Computed values

Ti3Ru4Si (R-3m), (01-18) surface by r²SCAN -> surface energy 2.8 J/m²
CaZrGeO5 (P-1), (110) face by r²SCAN -> surface energy 0.9 J/m²